Simulation summary

Compound, Symmetry, Functional, Electron-phonon coupling λ
ErNb3C4, R-3m, linear response in r²SCAN, 1.18